Computed values

HfO₈TiZr₂ (C222), +1% biaxial strain in the (001) plane by LAK => me* 1.03 m₀
CdS₂Zn (P3m1), +3% biaxial strain in the (11-20) plane by DFT-PBEsol => me* 0.13 m₀
Al₂AsP (P3m1) by PBE+D3 => me* 0.42 m₀
S (P3₂21), at 1.5 GPa by SCAN => me* 1.10 m₀
AlN (P6₃/mmc), +1.5% uniaxial strain along [11-20] by revTPSS (remark: doubtful) => me* 0.42 m₀
Sr2ScNbO6 (Amm2), +3% biaxial strain in the (010) plane, other dimensions held by WC => me* 2.23 m₀
Al2TaNbO8 (I-4) by DFT-PBE => me* 3.03 m₀
Ca2TiSnO6 (P4/mmm) by DFT-PBEsol (remark: doubtful) => me* 1.74 m₀